Formula & Case & Method & Remark & Result \\
\hline
uncoated wurtzite-phase ZnO (10-10) & ordered monolayer of the phosphonic acid C6H2F5O3P (R-PO(OH)2 → RPO3H* + H*, R = pentafluorophenyl, H* on a surface anion), packing density 2.39 molecules/nm², 2 per supercell & optB88-vdW on rev-vdW-DF2 geometries & not checked against measurements; protons moved, so the layer isn't quite the equation's product & grafting energy per molecule from the vapour onto the ungrafted surface (favourable when negative) -3.86 eV \\
bare Pd(111) surface & ordered monolayer of the carboxylic acid C5H10O2 (R-COOH → RCOO* + ½ H2, R = butyl), packing density 5.09 molecules/nm², 1 per supercell & rev-vdW-DF2 & not checked against measurements; r2SCAN+rVV10's magnetism here may be an artefact & grafting energy per molecule from the vapour onto the ungrafted surface (favourable when negative) -0.54 eV; monolayer formation energy per unit area from the uncoated surface and the gas (negative if favourable) -2.8 eV/nm²; work function Φ of the uncoated substrate 5.57 eV \\
bare (110)-oriented NiAl surface & ordered monolayer of the amine C18H39N (R-NH2 → RNH2*, R = octadecyl), packing density 3.46 molecules/nm², 2 per supercell & optB88-vdW on rev-vdW-DF2 geometries & not checked against measurements & grafting energy per molecule from the vapour onto the ungrafted surface (favourable when negative) -2.84 eV \\
bare Rh(111) & ordered monolayer of the alcohol C18H38O (R-OH → RO* + ½ H2, R = octadecyl), 5.36 molecules per nm², 1 per cell & optB88-vdW on rev-vdW-DF2 geometries & not checked against measurements & grafting energy per molecule from the vapour onto the ungrafted surface (favourable when negative) -2.27 eV \\
bare Cu(110) surface & ordered monolayer of the thiol C8H18S (R-SH → RS* + ½ H2, R = octyl), packing density 3.72 molecules/nm², 1 per supercell & BEEF-vdW on rev-vdW-DF2 geometries & not checked against measurements; without the metal adatoms that real thiolates bind; a thicker slab binds a little more weakly & grafting energy per molecule from the vapour onto the ungrafted surface (favourable when negative) -1.60 eV \\
H-passivated Si(111) surface with one H per top-layer Si & ordered monolayer of the alkene C8H3F5 (Si-H* + R-CH=CH2 → Si-CH2CH2R*, R = pentafluorophenyl), packing density 3.91 molecules/nm², 2 per supercell & optB88-vdW on rev-vdW-DF2 geometries & not checked against measurements & grafting energy per molecule from the vapour onto the ungrafted surface (favourable when negative) -2.04 eV \\
bare β-Ga2O3(010) & ordered monolayer of the thiol C4H10S (R-SH → RS* + H*, R = butyl, H* on a surface anion), 2.91 molecules per nm², 2 per cell & optB88-vdW on rev-vdW-DF2 geometries & not checked against measurements; the uncoated surface has a lower, rebuilt form & grafting energy per molecule from the vapour onto the ungrafted surface (favourable when negative) -2.72 eV \\
adsorbate-free α-Al2O3(1-102) & ordered monolayer of the phosphonic acid C18H39O3P (R-PO(OH)2 → RPO3H* + H*, R = octadecyl, H* on a surface anion), packing density 4.11 molecules/nm², 1 per supercell & BEEF-vdW on rev-vdW-DF2 geometries & not checked against measurements & grafting energy per molecule from the vapour onto the ungrafted surface (favourable when negative) -4.52 eV \\
bare (10-10)-oriented GaN surface & ordered monolayer of C6H6O (R-OH → RO* + H*, R = phenyl, H* on a surface anion), packing density 4.06 molecules/nm², 2 per supercell & BEEF-vdW on rev-vdW-DF2 geometries & not checked against measurements & grafting energy per molecule from the vapour onto the ungrafted surface (favourable when negative) -2.44 eV \\
bare Ta(110) & ordered monolayer of the phosphonic acid C6H7O3P (R-PO(OH)2 → RPO3* + H2, R = phenyl), 4.35 molecules per nm², 2 per cell & r²SCAN+rVV10 on rev-vdW-DF2 geometries & not checked against measurements & grafting energy per molecule from the vapour onto the ungrafted surface (favourable when negative) -4.61 eV; work function Φ of the uncoated substrate 5.01 eV \\
bare Au(111) surface & ordered monolayer of the carboxylic acid C7HF5O2 (R-COOH → RCOO* + ½ H2, R = pentafluorophenyl), packing density 3.92 molecules/nm², 2 per supercell & rev-vdW-DF2 & not checked against measurements; without the herringbone reconstruction & grafting energy per molecule from the vapour onto the ungrafted surface (favourable when negative) -0.22 eV; monolayer formation energy per unit area from the uncoated surface and the gas (negative if favourable) -0.9 eV/nm²; work function Φ of the uncoated substrate 5.50 eV \\
bare Al(111) surface & ordered monolayer of the phosphonic acid C4H11O3P (R-PO(OH)2 → RPO3H* + ½ H2, R = butyl), packing density 4.84 molecules/nm², 1 per supercell & BEEF-vdW on rev-vdW-DF2 geometries & not checked against measurements; a thicker slab binds a little more weakly & grafting energy per molecule from the vapour onto the ungrafted surface (favourable when negative) -2.28 eV \\